First-principles data

* C54-TiSi2, V(Si)-P(Si), in the lowest-energy configuration along its migration path: r2SCAN (remark: a rival form or path lies close; not checked against measurements) Ω_rel -2.3 Å^3
* monoclinic HfO2 [P2_1/c, #14], Ag(Hf), most stable geometry for each charge state: DD-r2SCAN (remark: not checked against measurements) relaxation volume for q = -2, EF at the VBM 7.6 Å^3, V_rel (q = -2, EF = CBM) 5.1 Å^3
* cubic RuAl [Pm-3m, #221], S(Ru): r2SCAN relaxation volume in a 216-site supercell 5.2 Å^3, separation between the defect atom and its nearest Al neighbour 2.34 Å, displacement of the S defect atom from its site center 0.57 Å, Q_Bader(S), defect atom -1.20 e
* orthorhombic Ni5Al3 [Cmmm, #65], V(Al), 2-fold Wyckoff position with mmm symmetry, in the setting with a < b: r2SCAN relaxation volume in a 128-site supercell -7.3 Å^3
* monoclinic ZrO2 [P21/c], interstitial Ru, in the lowest form on its migration path: PBEsol (remark: a rival form or path lies close; not checked against measurements) relaxation volume for q = +4, EF at the VBM 6.5 Å^3, V_rel (q = +4, EF = CBM) 10.3 Å^3
* TiN, V(Ti)-Au(Ti), in the lowest-energy configuration along its migration path: RPBE (remark: not checked against measurements) Ω_rel 8.6 Å^3
* cubic Y2O3, O(i)-O(i), most stable geometry for each charge state: DD-r2SCAN (remark: the pair may not be bound; not checked against measurements) relaxation volume for q = +2, EF at the VBM 18.8 Å^3, V_rel (q = +2, EF = CBM) 28.1 Å^3
* AlN, O(N)-Mg(Al), most stable geometry for each charge state: HSEsol (remark: not checked against measurements) defect relaxation volume for q = 0 2.9 Å^3, biaxial strain coefficient of the formation energy, (001) plane, tensile strain positive, charge state q = 0 -81 meV/%, minimum ∂E_form/∂ε over orientations, uniaxial tension along [100] with lateral relaxation, charge state 0 -31 meV/%, dE_f/dε for uniaxial stress ∥ [100] (ε > 0 in tension, q = 0, max. over orientations) -23 meV/%
* β-Si3N4 [P63/m], C on N's site next to interstitial O, in its lowest form at each charge: r2SCAN (remark: not checked against measurements) defect relaxation volume for q = 0 5.0 Å^3
* B2 NiAl, Si(Ni): PBEsol (remark: not checked against measurements) Ω_rel 5.0 Å^3, strain derivative of the formation energy under tensile biaxial strain in the (001) plane -37 meV/%, slope of defect formation energy vs. axial tensile strain, uniaxial stress in the [100] direction -11 meV/%
* zinc-blende Si0.5Ge0.5 [F-43m, #216], V(Si)-B(Si), ordered phase of the alloy, minimum-energy defect configuration at each q: r2SCAN (remark: the spin is unsure; not checked against measurements) relaxation volume for q = -1, EF at the VBM -25.0 Å^3, V_rel (q = -1, EF = CBM) -22.2 Å^3, lower bound over defect orientations of the formation energy change per unit tensile biaxial strain in the (001) plane, charge -1, Fermi level at VBM 152 meV/%, largest (most positive) strain derivative of the formation energy among defect orientations, (001) biaxial tension, charge state -1, Fermi level at the valence band maximum 181 meV/%, lowest slope of formation energy vs. tensile strain among defect orientations, uniaxial stress along [110], charge -1, Fermi level at the valence band maximum 73 meV/%, max. dE_f/dε over orientations (uniaxial stress ∥ [110], tensile ε > 0, q = -1, EF = E_VBM) 94 meV/%
* Rh [Fm-3m], interstitial H, in the lowest form on its migration path: r2SCAN (remark: the same calculation in PBEsol missed its lab check) Ω_rel 2.5 Å^3
* Si2N2O [Cmc21], interstitial H, in its lowest form at each charge: r2SCAN (remark: not checked against measurements) relaxation volume for q = +1, EF at the VBM -4.0 Å^3, V_rel (q = +1, EF = CBM) 6.6 Å^3, ∂E^f/∂ε_biax, (001) plane, tensile ε > 0, q = +1, EF = VBM 69 meV/%, formation energy strain slope, uniaxial tension ∥ [100], q = +1, EF − E_VBM = 0 32 meV/%
* beta-Ga2O3, Cl(O)-C(O), most stable geometry for each charge state: HSE06 (remark: not checked against measurements) relaxation volume for q = +1, EF at the VBM 15.7 Å^3, V_rel (q = +1, EF = CBM) 23.1 Å^3, ∂E^f/∂ε_biax, (001) plane, tensile ε > 0, q = +1, EF = VBM -368 meV/%, formation energy strain slope, uniaxial tension ∥ [100], q = +1, EF − E_VBM = 0 -108 meV/%
* GaN, Ag(Ga), most stable geometry for each charge state: HSE06 (remark: not checked against measurements) relaxation volume for q = -1, EF at the VBM 8.0 Å^3, V_rel (q = -1, EF = CBM) 1.9 Å^3, ∂E^f/∂ε_biax, (001) plane, tensile ε > 0, q = -1, EF = VBM -182 meV/%, formation energy strain slope, uniaxial tension ∥ [100], q = -1, EF − E_VBM = 0 -62 meV/%
* monoclinic InGaZnO4 [P2/m, #10], V(Zn)-Ga(Zn), cation-ordered cell, minimum-energy defect configuration for every charge state: HSE06 (remark: not checked against measurements) relaxation volume for q = -1, EF at the VBM -3.3 Å^3, V_rel (q = -1, EF = CBM) -7.0 Å^3, ∂E^f/∂ε_biax, (001) plane, tensile ε > 0, q = -1, EF = VBM -41 meV/%, formation energy strain slope, uniaxial tension ∥ [100], q = -1, EF − E_VBM = 0 -7 meV/%